Relaxed structures from a DFT study of the reaction GeH2* → GeH* + H* (decomposition of an adsorbed fragment; the group's H moves to a surface Si atom that is two bonds from its site) bridging the two atoms of one dimer (Si and Si) on otherwise clean Si0.5Ge0.5(001)-2×1, strained to the lattice of Si (−2.0%)

They can include metastable forms and reference structures, such as a clean host or a free molecule. Learned potentials proposed many of the starting structures, and made any amorphous part.

A slab (Ge56H34Si57), relaxed in r2SCAN+rVV10 with the first 64 atoms held:
147
Lattice="15.3748 0 0 0 15.3748 0 0 0 25" pbc="T T F"
H 1.922 0.803 6.033
H 5.766 0.766 6
H 9.609 0.803 6.033
H 13.453 0.766 6
H 1.922 3.04 6.033
H 9.609 3.04 6.033
H 5.766 3.078 6
H 13.453 3.078 6
H 1.922 4.647 6.033
H 5.766 4.647 6.033
H 9.609 4.61 6
H 13.453 4.61 6
H 1.922 6.884 6.033
H 5.766 6.884 6.033
H 9.609 6.921 6
H 13.453 6.921 6
H 1.922 8.453 6
H 5.766 8.453 6
H 9.609 8.453 6
H 13.453 8.491 6.033
H 13.453 10.728 6.033
H 1.922 10.765 6
H 5.766 10.765 6
H 9.609 10.765 6
H 1.922 12.335 6.033
H 5.766 12.335 6.033
H 9.609 12.297 6
H 13.453 12.335 6.033
H 1.922 14.571 6.033
H 5.766 14.571 6.033
H 9.609 14.609 6
H 13.453 14.571 6.033
Si 1.922 1.922 7.018
Ge 5.766 1.922 7.018
Si 9.609 1.922 7.018
Ge 13.453 1.922 7.018
Si 1.922 5.766 7.018
Si 5.766 5.766 7.018
Ge 9.609 5.766 7.018
Ge 13.453 5.766 7.018
Ge 1.922 9.609 7.018
Ge 5.766 9.609 7.018
Ge 9.609 9.609 7.018
Si 13.453 9.609 7.018
Si 1.922 13.453 7.018
Si 5.766 13.453 7.018
Ge 9.609 13.453 7.018
Si 13.453 13.453 7.018
Si 0 1.922 8.424
Ge 3.844 1.922 8.424
Si 7.687 1.922 8.424
Ge 11.531 1.922 8.424
Ge 0 5.766 8.424
Si 3.844 5.766 8.424
Ge 7.687 5.766 8.424
Ge 11.531 5.766 8.424
Ge 0 9.609 8.424
Si 3.844 9.609 8.424
Si 7.687 9.609 8.424
Si 11.531 9.609 8.424
Ge 0 13.453 8.424
Ge 3.844 13.453 8.424
Si 7.687 13.453 8.424
Si 11.531 13.453 8.424
Si 7.685 0.001 9.783
Si 15.335 0.029 9.811
Ge 7.65 3.814 9.839
Si 11.586 3.841 9.823
Ge 15.305 3.812 9.835
Si 3.862 3.869 9.792
Ge 3.864 7.691 9.81
Ge 7.696 7.716 9.845
Si 15.367 7.688 9.83
Ge 3.85 11.504 9.842
Si 7.678 11.529 9.778
Si 11.542 11.531 9.77
Si 15.351 11.532 9.813
Ge 3.862 0.001 9.863
Ge 11.56 7.718 9.861
Ge 11.565 15.341 9.869
Si 1.879 0.036 11.122
Ge 1.933 3.819 11.147
Si 1.913 7.725 11.125
Si 1.875 11.513 11.136
Si 9.608 11.522 11.078
Ge 9.649 3.799 11.157
Si 9.617 7.722 11.203
Si 9.57 15.347 11.155
Ge 5.819 0 11.309
Ge 5.713 3.843 11.323
Si 13.421 3.82 11.299
Ge 5.774 7.707 11.33
Ge 13.508 7.705 11.347
Ge 5.804 11.535 11.306
Ge 13.444 11.536 11.256
Si 13.495 15.371 11.311
Si 1.929 1.889 12.512
Si 9.6 1.865 12.517
Ge 1.921 5.806 12.516
Ge 9.666 5.766 12.539
Si 1.906 9.617 12.478
Si 9.644 9.66 12.481
Si 9.586 13.407 12.45
Ge 1.904 13.474 12.479
Si 13.44 1.914 12.689
Si 13.488 9.651 12.75
Si 13.493 13.461 12.703
Ge 5.716 1.918 12.817
Ge 13.499 5.715 12.792
Ge 5.756 5.777 12.809
Ge 5.752 9.628 12.826
Ge 5.782 13.453 12.819
Ge 0.049 2.048 14.029
Si 7.837 9.645 14.029
Si 0.101 9.712 14.01
Ge 11.468 9.741 14.037
Si 0.054 13.28 14.04
Ge 11.465 13.317 13.974
Si 3.68 1.77 14.077
Ge 7.791 1.768 14.114
Ge 11.473 2.061 14.061
Si 0.118 5.638 14.12
Ge 7.791 5.816 14.147
Si 3.677 9.501 14.054
Si 7.841 13.549 14.065
Si 3.727 13.615 14.079
Ge 11.476 5.663 14.161
Ge 3.747 5.943 14.179
Si 0.953 7.694 14.804
Ge 2.82 11.566 14.845
Ge 2.823 3.832 14.913
Si 8.779 11.592 14.85
Ge 0.909 15.321 14.9
Ge 10.553 15.36 14.859
Ge 8.78 3.793 15.011
Si 10.934 7.733 15.186
Si 8.53 7.782 15.236
Si 0.522 11.496 15.528
Si 0.527 3.84 15.607
Si 3.152 7.792 15.614
Si 8.272 15.297 15.612
Si 11.084 3.821 15.682
Ge 11.059 11.56 15.712
Ge 3.289 15.372 15.723
Ge 9.776 7.818 17.259
H 9.711 6.552 18.105
H 9.745 9.091 18.097

A slab (Ge56H34Si57), relaxed in r2SCAN+rVV10 with the first 64 atoms held:
147
Lattice="15.3748 0 0 0 15.3748 0 0 0 25" pbc="T T F"
H 1.922 0.803 6.033
H 5.766 0.766 6
H 9.609 0.803 6.033
H 13.453 0.766 6
H 1.922 3.04 6.033
H 9.609 3.04 6.033
H 5.766 3.078 6
H 13.453 3.078 6
H 1.922 4.647 6.033
H 5.766 4.647 6.033
H 9.609 4.61 6
H 13.453 4.61 6
H 1.922 6.884 6.033
H 5.766 6.884 6.033
H 9.609 6.921 6
H 13.453 6.921 6
H 1.922 8.453 6
H 5.766 8.453 6
H 9.609 8.453 6
H 13.453 8.491 6.033
H 13.453 10.728 6.033
H 1.922 10.765 6
H 5.766 10.765 6
H 9.609 10.765 6
H 1.922 12.335 6.033
H 5.766 12.335 6.033
H 9.609 12.297 6
H 13.453 12.335 6.033
H 1.922 14.571 6.033
H 5.766 14.571 6.033
H 9.609 14.609 6
H 13.453 14.571 6.033
Si 1.922 1.922 7.018
Ge 5.766 1.922 7.018
Si 9.609 1.922 7.018
Ge 13.453 1.922 7.018
Si 1.922 5.766 7.018
Si 5.766 5.766 7.018
Ge 9.609 5.766 7.018
Ge 13.453 5.766 7.018
Ge 1.922 9.609 7.018
Ge 5.766 9.609 7.018
Ge 9.609 9.609 7.018
Si 13.453 9.609 7.018
Si 1.922 13.453 7.018
Si 5.766 13.453 7.018
Ge 9.609 13.453 7.018
Si 13.453 13.453 7.018
Si 0 1.922 8.424
Ge 3.844 1.922 8.424
Si 7.687 1.922 8.424
Ge 11.531 1.922 8.424
Ge 0 5.766 8.424
Si 3.844 5.766 8.424
Ge 7.687 5.766 8.424
Ge 11.531 5.766 8.424
Ge 0 9.609 8.424
Si 3.844 9.609 8.424
Si 7.687 9.609 8.424
Si 11.531 9.609 8.424
Ge 0 13.453 8.424
Ge 3.844 13.453 8.424
Si 7.687 13.453 8.424
Si 11.531 13.453 8.424
Si 7.673 0.001 9.782
Si 15.322 0.027 9.81
Ge 7.655 3.816 9.832
Si 11.587 3.84 9.828
Ge 15.327 3.815 9.844
Si 3.887 3.868 9.784
Ge 3.848 7.687 9.827
Ge 11.544 7.72 9.848
Si 15.355 7.689 9.822
Ge 3.863 11.503 9.827
Si 7.696 11.529 9.767
Si 11.554 11.533 9.779
Si 15.354 11.536 9.819
Ge 3.832 -0.001 9.874
Ge 7.685 7.71 9.862
Ge 11.557 15.343 9.857
Si 1.848 0.027 11.149
Ge 1.975 3.815 11.144
Si 1.88 7.716 11.139
Si 1.897 11.511 11.118
Si 9.615 11.525 11.085
Si 9.564 15.352 11.14
Ge 9.643 3.789 11.16
Si 9.622 7.714 11.213
Ge 5.799 0.001 11.306
Si 13.478 0.003 11.299
Ge 5.73 3.847 11.316
Si 13.431 3.821 11.3
Ge 13.484 7.73 11.316
Ge 5.824 11.513 11.27
Ge 13.455 11.561 11.286
Ge 5.757 7.685 11.362
Si 9.644 13.426 12.441
Si 1.923 1.896 12.523
Si 9.598 1.854 12.522
Ge 1.926 5.79 12.536
Si 1.907 9.627 12.464
Si 9.642 9.659 12.491
Ge 1.899 13.444 12.496
Ge 9.604 5.75 12.552
Si 13.439 1.922 12.679
Si 13.464 13.494 12.731
Ge 5.724 1.915 12.806
Ge 13.516 5.744 12.75
Ge 5.781 5.75 12.846
Ge 5.754 9.635 12.818
Si 13.486 9.653 12.751
Ge 5.758 13.429 12.772
Ge 11.466 1.827 14.041
Ge 0.038 1.871 14.034
Si 0.104 9.554 13.998
Si 7.829 9.635 14.043
Si 3.673 9.701 14.033
Ge 11.466 9.754 14.046
Si 7.816 13.435 14.008
Ge 11.431 13.49 14.026
Si 3.691 1.996 14.078
Ge 7.78 2.008 14.139
Ge 11.521 5.796 14.144
Si 0.101 5.923 14.12
Si 3.737 13.27 14.081
Si 0.034 13.579 14.071
Ge 3.767 5.631 14.222
Ge 7.819 5.662 14.198
Si 0.95 3.896 14.843
Si 2.801 7.691 14.817
Si 0.945 11.576 14.778
Si 8.867 11.553 14.848
Si 8.795 15.369 14.829
Si 10.535 3.816 14.892
Ge 2.857 15.31 14.882
Si 8.427 7.726 15.226
Si 10.836 7.782 15.21
Si 0.574 7.776 15.523
Ge 0.477 0.004 15.686
Ge 3.205 3.739 15.75
Ge 3.217 11.481 15.664
Ge 11.126 11.618 15.681
Ge 11.056 15.339 15.68
Ge 8.287 3.805 15.819
Ge 9.654 7.812 17.265
H 9.654 6.541 18.106
H 9.631 9.082 18.106

A slab (Ge56H34Si57), relaxed in r2SCAN+rVV10 with the first 64 atoms held:
147
Lattice="15.3748 0 0 0 15.3748 0 0 0 25" pbc="T T F"
H 1.922 0.803 6.033
H 5.766 0.766 6
H 9.609 0.803 6.033
H 13.453 0.766 6
H 1.922 3.04 6.033
H 9.609 3.04 6.033
H 5.766 3.078 6
H 13.453 3.078 6
H 1.922 4.647 6.033
H 5.766 4.647 6.033
H 9.609 4.61 6
H 13.453 4.61 6
H 1.922 6.884 6.033
H 5.766 6.884 6.033
H 9.609 6.921 6
H 13.453 6.921 6
H 1.922 8.453 6
H 5.766 8.453 6
H 9.609 8.453 6
H 13.453 8.491 6.033
H 13.453 10.728 6.033
H 1.922 10.765 6
H 5.766 10.765 6
H 9.609 10.765 6
H 1.922 12.335 6.033
H 5.766 12.335 6.033
H 9.609 12.297 6
H 13.453 12.335 6.033
H 1.922 14.571 6.033
H 5.766 14.571 6.033
H 9.609 14.609 6
H 13.453 14.571 6.033
Si 1.922 1.922 7.018
Ge 5.766 1.922 7.018
Si 9.609 1.922 7.018
Ge 13.453 1.922 7.018
Si 1.922 5.766 7.018
Si 5.766 5.766 7.018
Ge 9.609 5.766 7.018
Ge 13.453 5.766 7.018
Ge 1.922 9.609 7.018
Ge 5.766 9.609 7.018
Ge 9.609 9.609 7.018
Si 13.453 9.609 7.018
Si 1.922 13.453 7.018
Si 5.766 13.453 7.018
Ge 9.609 13.453 7.018
Si 13.453 13.453 7.018
Si 0 1.922 8.424
Ge 3.844 1.922 8.424
Si 7.687 1.922 8.424
Ge 11.531 1.922 8.424
Ge 0 5.766 8.424
Si 3.844 5.766 8.424
Ge 7.687 5.766 8.424
Ge 11.531 5.766 8.424
Ge 0 9.609 8.424
Si 3.844 9.609 8.424
Si 7.687 9.609 8.424
Si 11.531 9.609 8.424
Ge 0 13.453 8.424
Ge 3.844 13.453 8.424
Si 7.687 13.453 8.424
Si 11.531 13.453 8.424
Si 7.675 0 9.784
Si 15.329 0.028 9.808
Ge 7.648 3.816 9.829
Si 11.583 3.841 9.827
Ge 15.322 3.815 9.846
Si 3.879 3.868 9.781
Ge 3.856 7.688 9.83
Ge 11.545 7.718 9.844
Si 15.362 7.687 9.818
Ge 3.868 11.503 9.829
Si 7.69 11.53 9.775
Si 11.545 11.534 9.779
Si 15.358 11.536 9.821
Ge 7.683 7.71 9.862
Ge 11.562 15.345 9.855
Ge 3.843 15.372 9.877
Si 1.855 0.029 11.146
Ge 1.97 3.816 11.145
Si 1.885 7.718 11.137
Si 1.901 11.513 11.121
Si 9.614 11.526 11.092
Si 9.572 15.355 11.136
Ge 9.636 3.79 11.155
Si 9.626 7.71 11.206
Si 13.483 0.011 11.292
Ge 5.72 3.847 11.309
Si 13.424 3.822 11.302
Ge 13.489 7.719 11.304
Ge 5.817 11.513 11.287
Ge 13.447 11.56 11.276
Ge 5.806 15.362 11.318
Ge 5.761 7.696 11.374
Si 9.578 13.434 12.446
Si 1.918 1.896 12.522
Si 9.587 1.856 12.515
Ge 9.59 5.749 12.549
Ge 1.92 5.793 12.535
Si 1.907 9.627 12.465
Si 9.568 9.649 12.483
Ge 1.901 13.449 12.497
Si 13.434 1.923 12.683
Si 13.508 9.646 12.726
Si 13.486 13.495 12.714
Ge 5.713 1.917 12.797
Ge 5.772 5.746 12.839
Ge 13.51 5.745 12.756
Ge 5.776 9.636 12.847
Ge 5.784 13.426 12.803
Ge 11.451 1.837 14.033
Ge 0.034 1.869 14.035
Si 0.108 9.547 14.002
Ge 11.475 9.614 13.989
Si 3.677 9.699 14.029
Si 7.834 13.317 14.05
Ge 11.448 13.646 13.99
Si 3.685 1.993 14.076
Ge 7.766 2.008 14.125
Ge 11.506 5.793 14.143
Si 0.098 5.921 14.122
Si 7.847 9.743 14.08
Si 3.743 13.266 14.081
Si 0.04 13.58 14.074
Ge 3.761 5.63 14.22
Ge 7.803 5.66 14.196
Si 0.946 3.893 14.845
Si 2.799 7.693 14.813
Si 0.941 11.572 14.779
Si 8.694 15.334 14.817
Si 10.515 3.818 14.893
Ge 10.498 11.62 14.889
Ge 2.86 15.304 14.88
Si 10.762 7.743 15.238
Si 8.358 7.752 15.196
Si 0.571 7.771 15.529
Si 8.213 11.549 15.591
Ge 0.477 0.005 15.69
Ge 10.971 0.022 15.7
Ge 3.201 3.738 15.748
Ge 3.21 11.478 15.661
Ge 8.267 3.799 15.817
Ge 9.535 7.812 17.266
H 9.575 6.546 18.115
H 9.587 9.085 18.102

A slab (Ge56H34Si57), relaxed in r2SCAN+rVV10 with the first 64 atoms held:
147
Lattice="15.3748 0 0 0 15.3748 0 0 0 25" pbc="T T F"
H 1.922 0.803 6.033
H 5.766 0.766 6
H 9.609 0.803 6.033
H 13.453 0.766 6
H 1.922 3.04 6.033
H 9.609 3.04 6.033
H 5.766 3.078 6
H 13.453 3.078 6
H 1.922 4.647 6.033
H 5.766 4.647 6.033
H 9.609 4.61 6
H 13.453 4.61 6
H 1.922 6.884 6.033
H 5.766 6.884 6.033
H 9.609 6.921 6
H 13.453 6.921 6
H 1.922 8.453 6
H 5.766 8.453 6
H 9.609 8.453 6
H 13.453 8.491 6.033
H 13.453 10.728 6.033
H 1.922 10.765 6
H 5.766 10.765 6
H 9.609 10.765 6
H 1.922 12.335 6.033
H 5.766 12.335 6.033
H 9.609 12.297 6
H 13.453 12.335 6.033
H 1.922 14.571 6.033
H 5.766 14.571 6.033
H 9.609 14.609 6
H 13.453 14.571 6.033
Si 1.922 1.922 7.018
Ge 5.766 1.922 7.018
Si 9.609 1.922 7.018
Ge 13.453 1.922 7.018
Si 1.922 5.766 7.018
Si 5.766 5.766 7.018
Ge 9.609 5.766 7.018
Ge 13.453 5.766 7.018
Ge 1.922 9.609 7.018
Ge 5.766 9.609 7.018
Ge 9.609 9.609 7.018
Si 13.453 9.609 7.018
Si 1.922 13.453 7.018
Si 5.766 13.453 7.018
Ge 9.609 13.453 7.018
Si 13.453 13.453 7.018
Si 0 1.922 8.424
Ge 3.844 1.922 8.424
Si 7.687 1.922 8.424
Ge 11.531 1.922 8.424
Ge 0 5.766 8.424
Si 3.844 5.766 8.424
Ge 7.687 5.766 8.424
Ge 11.531 5.766 8.424
Ge 0 9.609 8.424
Si 3.844 9.609 8.424
Si 7.687 9.609 8.424
Si 11.531 9.609 8.424
Ge 0 13.453 8.424
Ge 3.844 13.453 8.424
Si 7.687 13.453 8.424
Si 11.531 13.453 8.424
Si 7.675 0.002 9.785
Si 15.32 0.027 9.811
Ge 7.654 3.822 9.839
Si 11.58 3.848 9.839
Ge 15.33 3.811 9.838
Si 3.883 3.865 9.78
Ge 3.849 7.687 9.82
Ge 11.547 7.72 9.844
Si 15.366 7.687 9.812
Ge 3.867 11.503 9.827
Si 7.699 11.525 9.781
Si 11.552 11.531 9.783
Si 15.355 11.536 9.819
Ge 3.833 0.001 9.872
Ge 7.684 7.711 9.861
Ge 11.558 15.344 9.859
Si 1.847 0.03 11.147
Ge 1.974 3.812 11.142
Si 1.886 7.722 11.135
Si 1.899 11.514 11.116
Si 9.624 11.537 11.105
Si 9.569 15.354 11.143
Ge 9.634 3.802 11.19
Si 9.627 7.739 11.209
Ge 5.722 3.836 11.312
Si 13.437 3.801 11.29
Ge 13.496 7.716 11.292
Ge 5.818 11.52 11.279
Ge 13.456 11.561 11.281
Ge 5.796 15.37 11.305
Si 13.477 15.365 11.301
Ge 5.752 7.69 11.352
Si 1.922 1.896 12.528
Si 9.599 1.854 12.535
Ge 1.931 5.794 12.519
Si 1.903 9.631 12.465
Si 9.599 9.658 12.513
Ge 1.892 13.448 12.49
Si 9.616 13.434 12.456
Ge 9.606 5.813 12.59
Si 13.438 1.907 12.681
Ge 13.541 5.727 12.715
Si 13.495 9.634 12.714
Si 13.446 13.484 12.739
Ge 5.724 1.909 12.807
Ge 5.765 5.747 12.82
Ge 5.746 9.628 12.813
Ge 5.767 13.438 12.783
Ge 0.032 1.843 14.044
Si 0.094 9.531 13.994
Si 3.671 9.71 14.032
Si 7.807 9.681 14.038
Ge 11.494 9.671 14.011
Si 7.824 13.381 14.002
Ge 11.413 13.466 14.032
Ge 11.472 1.795 14.052
Si 3.693 1.998 14.081
Ge 7.778 1.999 14.142
Ge 11.577 5.758 14.131
Si 0.114 5.894 14.096
Si 3.734 13.277 14.067
Si 0.028 13.556 14.06
Ge 3.761 5.638 14.208
Ge 7.768 5.695 14.21
Si 0.953 3.866 14.837
Si 2.797 7.699 14.81
Si 0.934 11.553 14.774
Si 8.755 15.341 14.834
Si 10.548 3.793 14.876
Ge 2.855 15.311 14.879
Si 10.937 7.74 15.203
Si 8.325 7.755 15.233
Si 8.469 11.543 15.286
Si 0.564 7.749 15.507
Ge 10.936 11.543 15.514
Ge 3.21 3.748 15.744
Ge 3.208 11.491 15.656
Ge 0.474 15.348 15.687
Ge 11.025 15.318 15.68
Ge 8.305 3.818 15.791
H 7.796 11.568 16.618
Ge 9.661 7.844 17.207
H 9.633 6.276 17.393

A slab (Ge56H34Si57), relaxed in r2SCAN+rVV10 with the first 64 atoms held:
147
Lattice="15.3748 0 0 0 15.3748 0 0 0 25" pbc="T T F"
H 1.922 0.803 6.033
H 5.766 0.766 6
H 9.609 0.803 6.033
H 13.453 0.766 6
H 1.922 3.04 6.033
H 9.609 3.04 6.033
H 5.766 3.078 6
H 13.453 3.078 6
H 1.922 4.647 6.033
H 5.766 4.647 6.033
H 9.609 4.61 6
H 13.453 4.61 6
H 1.922 6.884 6.033
H 5.766 6.884 6.033
H 9.609 6.921 6
H 13.453 6.921 6
H 1.922 8.453 6
H 5.766 8.453 6
H 9.609 8.453 6
H 13.453 8.491 6.033
H 13.453 10.728 6.033
H 1.922 10.765 6
H 5.766 10.765 6
H 9.609 10.765 6
H 1.922 12.335 6.033
H 5.766 12.335 6.033
H 9.609 12.297 6
H 13.453 12.335 6.033
H 1.922 14.571 6.033
H 5.766 14.571 6.033
H 9.609 14.609 6
H 13.453 14.571 6.033
Si 1.922 1.922 7.018
Ge 5.766 1.922 7.018
Si 9.609 1.922 7.018
Ge 13.453 1.922 7.018
Si 1.922 5.766 7.018
Si 5.766 5.766 7.018
Ge 9.609 5.766 7.018
Ge 13.453 5.766 7.018
Ge 1.922 9.609 7.018
Ge 5.766 9.609 7.018
Ge 9.609 9.609 7.018
Si 13.453 9.609 7.018
Si 1.922 13.453 7.018
Si 5.766 13.453 7.018
Ge 9.609 13.453 7.018
Si 13.453 13.453 7.018
Si 0 1.922 8.424
Ge 3.844 1.922 8.424
Si 7.687 1.922 8.424
Ge 11.531 1.922 8.424
Ge 0 5.766 8.424
Si 3.844 5.766 8.424
Ge 7.687 5.766 8.424
Ge 11.531 5.766 8.424
Ge 0 9.609 8.424
Si 3.844 9.609 8.424
Si 7.687 9.609 8.424
Si 11.531 9.609 8.424
Ge 0 13.453 8.424
Ge 3.844 13.453 8.424
Si 7.687 13.453 8.424
Si 11.531 13.453 8.424
Si 7.676 0.002 9.786
Si 15.329 0.028 9.807
Ge 7.658 3.82 9.837
Si 11.58 3.845 9.844
Ge 15.322 3.811 9.844
Si 3.88 3.865 9.778
Ge 3.845 7.69 9.82
Ge 11.548 7.718 9.843
Si 15.364 7.687 9.811
Ge 3.865 11.504 9.824
Si 7.697 11.524 9.783
Si 11.543 11.526 9.787
Si 15.36 11.536 9.815
Ge 3.845 0 9.878
Ge 7.677 7.714 9.856
Ge 11.563 15.347 9.856
Si 1.855 0.032 11.146
Ge 1.972 3.812 11.141
Si 1.883 7.719 11.136
Si 1.9 11.516 11.116
Si 9.617 11.523 11.122
Si 9.573 15.371 11.138
Ge 9.632 3.78 11.194
Si 9.617 7.715 11.198
Ge 5.808 0 11.319
Si 13.486 0.009 11.291
Ge 5.721 3.836 11.3
Si 13.433 3.801 11.307
Ge 5.749 7.703 11.349
Ge 13.497 7.702 11.294
Ge 5.813 11.533 11.278
Ge 13.455 11.558 11.268
Si 9.588 13.446 12.445
Si 1.927 1.897 12.529
Ge 1.928 5.791 12.525
Si 1.905 9.63 12.46
Si 9.571 9.615 12.524
Ge 1.904 13.45 12.49
Si 9.621 1.848 12.553
Ge 9.648 5.79 12.561
Si 13.424 1.902 12.702
Ge 13.52 5.73 12.742
Si 13.524 9.636 12.698
Si 13.492 13.487 12.705
Ge 5.74 1.921 12.812
Ge 5.764 5.753 12.792
Ge 5.745 9.645 12.811
Ge 5.786 13.439 12.801
Ge 0.036 1.852 14.039
Si 0.107 9.535 13.997
Ge 11.528 9.545 14.001
Si 3.67 9.714 14.027
Si 7.842 13.36 14.036
Ge 11.461 13.624 13.984
Ge 11.451 1.846 14.06
Si 3.702 2.003 14.077
Ge 7.778 5.691 14.148
Ge 11.525 5.686 14.115
Si 0.108 5.897 14.104
Si 7.783 9.75 14.076
Si 3.742 13.28 14.071
Si 0.044 13.568 14.066
Ge 7.787 2.034 14.155
Ge 3.773 5.638 14.204
Si 0.958 3.873 14.839
Si 2.808 7.698 14.804
Si 0.942 11.561 14.773
Ge 10.529 11.571 14.848
Si 8.726 15.361 14.821
Ge 2.865 15.319 14.88
Si 8.299 7.746 15.139
Si 10.858 3.77 15.327
Si 10.922 7.649 15.257
Si 0.577 7.751 15.508
Si 8.25 11.564 15.53
Ge 3.219 3.75 15.741
Ge 8.398 3.863 15.718
Ge 3.213 11.492 15.657
Ge 0.483 15.365 15.689
Ge 10.999 15.37 15.696
H 11.552 3.751 16.649
Ge 9.554 7.769 17.186
H 9.633 9.348 17.178

A slab (Ge56H36Si57), relaxed in r2SCAN+rVV10 with the first 64 atoms held:
149
Lattice="15.3748 0 0 0 15.3748 0 0 0 25" pbc="T T F"
H 1.922 0.803 6.033
H 5.766 0.766 6
H 9.609 0.803 6.033
H 13.453 0.766 6
H 1.922 3.04 6.033
H 9.609 3.04 6.033
H 5.766 3.078 6
H 13.453 3.078 6
H 1.922 4.647 6.033
H 5.766 4.647 6.033
H 9.609 4.61 6
H 13.453 4.61 6
H 1.922 6.884 6.033
H 5.766 6.884 6.033
H 9.609 6.921 6
H 13.453 6.921 6
H 1.922 8.453 6
H 5.766 8.453 6
H 9.609 8.453 6
H 13.453 8.491 6.033
H 13.453 10.728 6.033
H 1.922 10.765 6
H 5.766 10.765 6
H 9.609 10.765 6
H 1.922 12.335 6.033
H 5.766 12.335 6.033
H 9.609 12.297 6
H 13.453 12.335 6.033
H 1.922 14.571 6.033
H 5.766 14.571 6.033
H 9.609 14.609 6
H 13.453 14.571 6.033
Si 1.922 1.922 7.018
Ge 5.766 1.922 7.018
Si 9.609 1.922 7.018
Ge 13.453 1.922 7.018
Si 1.922 5.766 7.018
Si 5.766 5.766 7.018
Ge 9.609 5.766 7.018
Ge 13.453 5.766 7.018
Ge 1.922 9.609 7.018
Ge 5.766 9.609 7.018
Ge 9.609 9.609 7.018
Si 13.453 9.609 7.018
Si 1.922 13.453 7.018
Si 5.766 13.453 7.018
Ge 9.609 13.453 7.018
Si 13.453 13.453 7.018
Si 0 1.922 8.424
Ge 3.844 1.922 8.424
Si 7.687 1.922 8.424
Ge 11.531 1.922 8.424
Ge 0 5.766 8.424
Si 3.844 5.766 8.424
Ge 7.687 5.766 8.424
Ge 11.531 5.766 8.424
Ge 0 9.609 8.424
Si 3.844 9.609 8.424
Si 7.687 9.609 8.424
Si 11.531 9.609 8.424
Ge 0 13.453 8.424
Ge 3.844 13.453 8.424
Si 7.687 13.453 8.424
Si 11.531 13.453 8.424
Si 7.675 0.001 9.784
Si 15.325 0.029 9.808
Ge 7.651 3.816 9.831
Si 11.582 3.84 9.829
Ge 15.323 3.815 9.845
Si 3.883 3.868 9.783
Ge 3.851 7.687 9.827
Ge 11.542 7.719 9.847
Si 15.359 7.687 9.819
Ge 3.867 11.503 9.828
Si 7.693 11.529 9.77
Si 11.553 11.533 9.777
Si 15.356 11.536 9.82
Ge 3.836 0 9.874
Ge 7.686 7.71 9.863
Ge 11.557 15.345 9.858
Si 1.85 0.027 11.148
Ge 1.971 3.815 11.144
Si 1.883 7.716 11.138
Si 1.9 11.512 11.119
Si 9.618 11.521 11.08
Si 9.567 15.347 11.145
Ge 9.637 3.788 11.161
Si 9.624 7.714 11.216
Si 13.48 0.008 11.294
Ge 5.724 3.849 11.314
Si 13.426 3.822 11.3
Ge 13.488 7.723 11.306
Ge 5.822 11.514 11.279
Ge 13.453 11.561 11.282
Ge 5.8 15.372 11.308
Ge 5.758 7.691 11.364
Si 9.617 13.419 12.435
Si 1.92 1.895 12.522
Si 9.59 1.851 12.524
Ge 1.923 5.791 12.535
Si 1.907 9.627 12.464
Si 9.604 9.658 12.484
Ge 1.9 13.446 12.496
Ge 9.595 5.748 12.554
Si 13.436 1.923 12.681
Si 13.502 9.646 12.733
Si 13.477 13.499 12.721
Ge 5.718 1.917 12.802
Ge 13.514 5.744 12.752
Ge 5.776 5.751 12.842
Ge 5.761 9.632 12.828
Ge 5.768 13.435 12.782
Ge 11.458 1.837 14.038
Ge 0.036 1.871 14.035
Si 0.107 9.552 14
Si 3.674 9.701 14.03
Si 7.841 9.671 14.039
Ge 11.466 9.662 13.988
Si 7.837 13.41 13.99
Ge 11.432 13.578 13.986
Si 3.688 1.996 14.077
Ge 7.767 2.024 14.142
Ge 11.516 5.79 14.144
Si 0.1 5.923 14.12
Si 3.741 13.272 14.078
Si 0.037 13.581 14.073
Ge 3.764 5.633 14.221
Ge 7.808 5.663 14.201
Si 8.749 0.002 14.828
Si 0.949 3.896 14.842
Si 2.8 7.694 14.817
Si 0.943 11.576 14.778
Si 10.521 3.819 14.895
Ge 2.858 15.309 14.881
Si 8.397 7.737 15.212
Si 10.8 7.758 15.223
Si 8.447 11.562 15.289
Ge 10.878 11.609 15.292
Si 0.571 7.775 15.526
Ge 0.477 0.006 15.688
Ge 3.203 3.741 15.748
Ge 3.215 11.482 15.659
Ge 11.021 15.368 15.682
Ge 8.273 3.813 15.826
H 7.859 11.591 16.659
H 11.458 11.602 16.714
Ge 9.599 7.823 17.266
H 9.621 6.562 18.122
H 9.615 9.101 18.099
